Calculated properties

1. tetragonal TaW₂Mo₃ (space group P4/mmm): r2SCAN meta-GGA lowest volume plasmon energy Ep 15.38 eV
2. amorphous S₈₂Sb₁₈: a learned potential (remark: the network and its density may be an artifact of the potential) average number of nearest neighbors per atom 2.193
3. trigonal AgCuZnF₆ (space group P3̄1c), T = 300 K: r2SCAN meta-GGA lattice component of thermal conductivity (κl) 2.0 W/m-K, lattice thermal conductivity without isotope scattering 2.0 W/m-K, lattice thermal conductivity at a grain size of 100 nm 1.8 W/m-K, phonon thermal diffusivity 0.72 mm²/s, heat capacity at constant volume (Cv) 2.82 MJ/(m³ K), anharmonic phonon linewidth as a percentage of phonon frequency (weighted by heat capacity) 4.3
4. BaCuScSe3 (space group Cmcm): HSE06 + SOC intrinsic Seebeck coefficient at 600 K with DOS scattering -9 μV/K